hexagonal hafnium aluminum carbide (Hf3Al3C5) (space group P63/mmc), (0001) surface by RPBE (remark: on the Al side of (0001), with the saddle 0.32 eV below the gas) => dissociative adsorption barrier of gas-phase CO (RPBE) 0.00 eV
monoclinic scandium hafnium nitride (Sc2Hf3N4) (space group C2/m), (010) surface by RPBE (remark: on (010), with the saddle 2.77 eV below the gas) => dissociative adsorption barrier of gas-phase CO (RPBE) 0.00 eV
tetragonal hafnium titanium nitride (HfTi4N4) (space group I4/m), (001) surface by RPBE (remark: on (001), with the saddle 1.57 eV below the gas) => dissociative adsorption barrier of gas-phase CO (RPBE) 0.00 eV
CaBe2Ge2-type As2LaNi2(112) surface by RPBE (remark: on (112), next to La and Ni) => dissociative adsorption barrier of gas-phase CO (RPBE) 1.45 eV, dissociation barrier of adsorbed CO (RPBE) 2.80 eV, ETS for CO dissociation in RPBE 1.45 eV